Crystal, Space group, Case, Method, Result
CaSi2O5, P-1, -, r2SCAN, largest principal value of the lattice thermal conductivity tensor at room temperature calculated with the r²SCAN functional 8.80 W/m-K
Ga3AlO6, P-1, -, r2SCAN, largest principal value of the lattice thermal conductivity tensor at room temperature calculated with the r²SCAN functional 17.49 W/m-K
Sr2Zr7O16, R-3, -, r2SCAN, largest principal value of the lattice thermal conductivity tensor at room temperature calculated with the r²SCAN functional 6.72 W/m-K
langasite-type Sr3Al3NbSi2O14, -, temperature: 300, r2SCAN, "largest principal value of the lattice thermal conductivity tensor at room temperature calculated with the r²SCAN functional 3.45 W/m-K; average LTC at room temperature excluding isotope scattering, from r2SCAN Boltzmann transport calculations 2.68 W/m-K; r2SCAN BTE 4ph share of heat-carrying phonon scattering at room temperature 14.0 %; κ-weighted median phonon MFP (r2SCAN, BTE, 300 K) 14.5 nm; aa component of the lattice thermal conductivity tensor at room temperature (BTE with r2SCAN force constants) 2.28 W/m-K; lattice thermal cond. κ_latt ∥ b (T = 300 K, r2SCAN, Boltzmann eq.) 2.28 W/m-K"
YAP (yttrium monoaluminate), -, -, r2SCAN, largest principal value of the lattice thermal conductivity tensor at room temperature calculated with the r²SCAN functional 12.29 W/m-K
Ca6SnO8, Fm-3m, -, r2SCAN, largest principal value of the lattice thermal conductivity tensor at room temperature calculated with the r²SCAN functional 8.66 W/m-K